HSE06 gives Ge_Al–Hf_Al in alpha-Al₂O₃ (R-3c) (charge +1, spin 1/2, about C3 symmetry, nucleus: Al with 6 O at 1.83 to 2.05 Å, 2.92 Å from the atom with the most spin, mean of 3 alike) (remark: this charge is never the stable one; the isotropic part lacks core polarization) a principal ²⁷Al hyperfine value (smallest in size) of -3.22 MHz, a principal ²⁷Al hyperfine value (middle in size) of -4.47 MHz and a principal ²⁷Al hyperfine value (largest in size) of -4.88 MHz. HSE06 gives As on Si's site with added H near the interface of SiO2 on Si0.75Ge0.25(001) strained to Si (3.5 angstroms inside the Si₀.₇₅Ge₀.₂₅ from interface 1) (remark: one site in one model; not checked against measurements) a binding energy (positive if bound) relative to a free H atom (charge +1 before and after) of 0.72 eV. BEEF-vdW on rev-vdW-DF2 geometries gives an ordered monolayer of the phosphonic acid C6H2F5O3P (R-PO(OH)2 → RPO3H* + ½ H2, R = pentafluorophenyl) on (111) face of bare rhodium (3.22 molecules/nm², 2 per cell) (remark: not checked against measurements) a reaction energy per molecule (from the uncoated surface and the gas, negative if favourable) of -1.25 eV and a work function of the uncoated surface of 5.35 eV. r2SCAN gives interstitial O in non-crystalline In-Ga oxide of metal ratio In:Ga = 1:2 (site whose relaxed q = 0 state is a peroxy group, bonds in Å: first O to Ga 1.95 and In 2.25, second O to Ga 1.97 and In 2.30) (remark: a learned potential made the glass; not checked against measurements, and a related check on crystals missed; a single hole may be bound too weakly; one site in one model; includes a lasting rearrangement of the glass; a lower form of another sort isn't counted) an effective correlation energy U of -0.69 eV. ωB97M-V/SMD//B3LYP-D4 predicts that the aqueous cleavage of the Si-O bond of Si(OSiH3)(CH3)2-OSiH3 (a cluster model of a low-k organosilicate) by OH⁻ with N(CH3)4⁺ (3 further explicit waters, etchant at 1 mol/L, its parts already together, associative path) (remark: this method missed its lab check; the change with temperature is unreliable) has a Gibbs energy barrier at 80 °C (largest rise from the reactants or any minimum reached first) of 69.0 kJ/mol and a log10 of the Eyring rate per bond in s⁻¹ (80 °C, 1 mol/L of preassociated etchant) of 2.7. r2SCAN gives AlN (F-43m) ((111)[-1-12] shear loading, all other σij = 0) a true shear stress (at 1.4% shear strain) of 1.35 GPa, a true shear stress (at 3.5% shear strain) of 3.57 GPa, a true shear stress (at 7% shear strain) of 7.69 GPa, a true shear stress (at 10.5% shear strain) of 12.3 GPa, a true shear stress (at 14% shear strain) of 17.2 GPa and a true shear stress (at 17.5% shear strain) of 22.2 GPa. r2SCAN gives an O atom (bonded to 1 Ga and 3 Zn; 3.75 Å from the defect) at an O vacancy holding two H (charge +2; as one H on metal and a hydroxyl; the missing O was bonded to 2 Ga and 1 Zn; nearest metals Ga at 1.7 Å, Ga at 1.9 Å, Zn at 2.3 Å, Zn at 2.7 Å and Ga at 3.4 Å) in Ga-Zn-O in the amorphous phase (Ga:Zn at. ratio 1:1) (remark: not checked against measurements; a learned potential made the glass; without the cell's charged background, about 0.2 eV higher per unit of positive charge; with the core hole its sign may differ) an initial-state O 1s binding-energy shift (relative to its element's mean in the defect-free film) of 0.29 eV and an initial-state O 1s binding-energy shift (relative to the same atom without the defect) of 0.16 eV. rev-vdW-DF2 gives AlH₂(Me-amd)* on Al–Ru-terminated RuAl(110) (Me-amd: N,N'-dimethylacetamidinate) a shortest bond from adsorbate Al to surface Ru of 2.49 Å, a shortest bond from adsorbate Al to surface Al of 2.94 Å, a shortest bond from adsorbate H to surface Ru of 1.67 Å, a Al-N bond length within the adsorbate of 1.93 Å, a longest C-N bond length within the adsorbate of 1.44 Å and a Al-C bond length within the adsorbate of 2.36 Å.